Simulation summary

| Compound | System | Theory | Remark | ε(+1/0) − E_VBM at ΔV/V = -1.5% (hydrostatic) [eV] | ε(+1/0) − E_VBM at ΔV/V = +1.5% (hydrostatic) [eV] | Fermi level above E_V at which the stable charge state changes between +1 and 0, with -2% biaxial strain in the (001) plane [eV] | Fermi level above E_V at which the stable charge state changes between +1 and 0, with +2% biaxial strain in the (001) plane [eV] | (+1/0) charge transition level above the VBM at -1% strain under uniaxial stress along [100] [eV] | (+1/0) charge transition level above the VBM at +1% strain under uniaxial stress along [100] [eV] |
|---|---|---|---|---|---|---|---|---|---|
| monoclinic ZrO₂ | defect pair of a Ta substitutional on Zr and a vacancy on the O sublattice, ground-state structure at each charge state q | hybrid DFT (HSE06) | the supercell may bias an open shell's anisotropy; its two charges lie on unlike sites or axes; not checked against measurements | 4.415 | 4.410 | 4.538 | 4.332 | 4.431 | 4.375 |